Computed values

At the PET-OMat-S (machine-learned potential) level, Si(Sb) (5-fold site) in uranium diantimonide (P4/nmm) (1/16 substitution) shows a ΔE_sub of 1.11 eV.